Calculated properties

Compound; Space group; Functional; Remark; Energy of mixing from La3SbAs2 and La3SbBi2 in the Immm structure [meV/atom]
La6Sb2BiAs3; C2; r²SCAN+SOC; doubtful: it includes the strain energy of another functional's geometry; 9.944